We ran r²SCAN on Sr$_{2}$SnTiO$_{6}$ (strontium tin titanium oxide) (Amm2) (remark: doubtful: it includes the strain energy of another functional's geometry) and found that its formation enthalpy is -2.98 eV/atom.
We ran rVV10 on GeBiSb3Se7 (P3m1) and found that its atomic volume is 27.8 Å³ per atom.